First-principles data

The reaction O-H* + Sn(tBu)(NMe2)3 → O-Sn(tBu)(NMe2)2* + HNMe2 (first ligand exchange) on amorphous InGaZnO4 with 6.9 OH per nm² (1.16 nm² cell) was studied in r2SCAN+rVV10 (remark: one patch of a glass that a learned potential made), where its H-N distance at the transition state (a bond that the reaction forms) equals 1.38 Å, its Sn-O distance at the transition state (a bond that the reaction forms) equals 2.24 Å, its O-H distance at the transition state (a bond that the reaction breaks) equals 1.12 Å, its Sn-N distance at the transition state (a bond that the reaction breaks) equals 2.22 Å and its lower bound on the transition state's imaginary frequency equals 469 cm-1. Within r2SCAN+rVV10, the reaction O-H* + O-Ti(NMe2)3* → (O)2Ti(NMe2)2* + HNMe2 (later ligand exchange; following O-H* + Ti(NMe2)4 → O-Ti(NMe2)3* + HNMe2; the grafted Ti is bonded to one O and one OH of the surface) on hydroxylated hexagonal La2O3(0001), with 10.0 OH per nm² (1.20 nm² cell) is found to have a H-N distance at the transition state (a bond that the reaction forms) of 1.29 Å, a O-H distance at the transition state (a bond that the reaction breaks) of 1.24 Å, a Ti-N distance at the transition state (a bond that the reaction breaks) of 2.19 Å and a lower bound on the transition state's imaginary frequency of 875 cm-1. The reaction In-O-H* + Zr(NMe2)4 → In-O-Zr(NMe2)3* + HNMe2 (next cycle's ligand exchange; following O-H* + InMe3 → O-InMe2* + CH4 and then O-InMe2* + H2O → O-InMe(OH)* + CH4 and then O-InMe(OH)* + H2O → O-In(OH)2* + CH4; the grafted In is bonded to one O and one OH of the surface) on α-cristobalite SiO2(101) with 4.9 single silanols per nm² (1.63 nm² cell) was studied in r2SCAN+rVV10 (remark: the starting surface has a lower form), where its H-N distance at the transition state (a bond that the reaction forms) equals 1.50 Å, its Zr-O distance at the transition state (a bond that the reaction forms) equals 2.14 Å, its O-H distance at the transition state (a bond that the reaction breaks) equals 1.10 Å, its Zr-N distance at the transition state (a bond that the reaction breaks) equals 2.21 Å and its lower bound on the transition state's imaginary frequency equals 549 cm-1. The reaction O-H* + Ta(NtBu)(NEt2)3 → O-Ta(NtBu)(NEt2)2* + HNEt2 (first ligand exchange) on hydroxylated monoclinic ZrO$_{2}$(-111) surface with a bridging OH density of 4.5 nm⁻² (A = 1.33 nm² per surface cell) was studied in r2SCAN+rVV10, where its H-N distance at the transition state (a bond that the reaction forms) equals 2.05 Å, its Ta-O distance at the transition state (a bond that the reaction forms) equals 2.17 Å, its O-H distance at the transition state (a bond that the reaction breaks) equals 0.98 Å, its Ta-N distance at the transition state (a bond that the reaction breaks) equals 2.13 Å and its lower bound on the transition state's imaginary frequency equals 52 cm-1.